Calculated properties

carbon (space group No. 227), H_{C} defect by DD-RSH-CAM (remark: this method missed its lab check) → transition level above valence band (+1/0) 0.74 eV, transition level below conduction band (+1/0) 4.82 eV, transition level above valence band (0/-1) 2.56 eV, transition level below conduction band (0/-1) 3.00 eV, transition level above valence band (-1/-2) 4.66 eV, transition level below conduction band (-1/-2) 0.90 eV
gaseous Mo(CO)6, name: hexacarbonylmolybdenum by ωB97X-D3(BJ) → Mo-C distance (center to ligand) 2.060 Å, smallest C-Mo-C angle 90 degrees, largest C-Mo-C angle 180 degrees
gas-phase reaction GaMe2(dmae) → GaMe2 + dmae, dmae: 2-dimethylaminoethoxo by a collision-limit estimate on PBE0-D3(BJ) (remark: not checked against measurements) → log10 of an upper bound on the high-pressure rate constant in s⁻¹ (200 °C) -26.8, log10 of an upper bound on the high-pressure rate constant in s⁻¹ (300 °C) -18.6, log10 of an upper bound on the high-pressure rate constant in s⁻¹ (400 °C) -12.8
gaseous CaCl2 by PBE0-D3(BJ) → Ca-Cl distance (centre to ligand) 2.451 Å, intrinsic atomic orbital charge on the central Ca 1.82 e, Bader charge on the central Ca 1.63 e
HfO2, tetragonal, S.G. P42/nmc, clamped to the polar phase's (111) plane at -3% biaxial strain, in its own lowest orientation by r2SCAN+rVV10 (remark: the tetragonal cell is distorted, and is tetragonal only on average) → density 10.096 g/cm³, effective polar phonon frequency 298 cm-1
aqueous cleavage of the Si-C bond of Si(OH)3-CH2OH (a cluster model of a low-k film, as made or after a plasma) by water, 3 further explicit waters, in pure water, an alternative to the lowest path found, associative path by LC-ωPBE-D3(BJ)/SMD//B3LYP-D4 (remark: this method missed its lab check) → Gibbs energy barrier at 25 °C (largest rise from the reactants or any minimum reached first) 183.0 kJ/mol
amorphous silicon nitride with excess silicon and 13 at.% incorporated H (SiN:H, simulated as Si52N56H16), reaction Si-N + NH3 → Si-NH2 + H-N of one molecule with one Si-N bond, at one 1.78 Å bond picked as typical, with the attacked Si bonded to 3 N and 1 Si, and the leaving N to 3 Si at angles of 116° and 122° to the bond by PBE0-D3(BJ) on r2SCAN+rVV10 geometries (remark: the glass is a bond-switching model) → calculated gap of the cell at Γ (before the molecule comes) 4.08 eV, calculated gap of the cell at Γ (with the molecule beside it, before it reacts) 4.07 eV
a-InGaZnO4 at a low density of 5.24 g/cm³, Ga atom (neighbours O at 1.86, 1.88 and 1.88 Å; H at 1.57 Å; nearest metal Zn at 2.94 Å; 1.57 Å from the defect) at an O vacancy holding one H (charge -1; as H on metal; the missing O was bonded to 2 Ga and 2 Zn; nearest metals Ga at 1.8 Å, Zn at 2.5 Å, Ga at 2.9 Å, In at 3.3 Å and Zn at 3.5 Å) by r²SCAN (remark: such values missed their lab check; a learned potential made the glass; it may ionize in a larger cell; metals trap two of the electrons, and in HSE06 such forms are almost never as stable as charge +1; includes a lasting rearrangement of the glass; the sign means little, as η is near 1) → quadrupole coupling C_Q of ⁷¹Ga -18.8 MHz, field-gradient asymmetry η 0.91